Computed values

## otherwise hydrogen-covered silicon (111) face, band of the Si-B stretch of BH2 bonded to Si (one mode per cell) at the reacting site after the step BH3(g) → BH2* + H* (at two neighbouring top atoms (bare Si and bare Si)), 1.2 nm² cell
rev-vdW-DF2 results
remark: the product may have lower forms
average length of the stretching bonds: 1.980 Å

## hydroxylated α-cristobalite SiO2(101) (single silanols, 4.9 OH/nm²), band of the O-H stretch of weakly hydrogen-bonded OH bonded to Si (3 modes per cell) at the reacting site after the step O-SiMe3* + SiCl4 → O-SiCl3* + SiMe3Cl (earlier: SiMe3(NMe2) binds at O-H and loses NMe2 as HNMe2), 1.6 nm² cell
rev-vdW-DF2 results
remark: the product may have lower forms
average length of the stretching bonds: 0.975 Å

## β-Si3N4(0001) with 6.0 NH2 and 6.0 NH per nm², band of the antisymmetric Si-N stretch of N bonded to Hf and two Si (one mode per cell) at the reacting site after the step N-H* + HfBr4 → N-HfBr3* + HBr, 1.5 nm² cell
r2SCAN+rVV10 results
remark: the product may have lower forms
average length of the stretching bonds: 1.704 Å
k∥ (Cartesian, interatomic, along the bond): 19.1 eV/Å²
proportion of the band due to the named motion: 59 %